At the LDA level, trigonal TlGeTe₃ (P-31m) (remark: doubtful: it includes the strain energy of another functional's geometry) shows a formation energy per atom of -0.01 eV atom⁻¹.